Calculations on MgTe [Fm-3m] (+1% uniaxial strain along [001]) with mBEEF yield a median energy of the optical transitions of 4.908 eV, an energy relative to the unstrained cell of 0.643 meV/atom and a uniaxial stress, positive in tension of 0.791 GPa.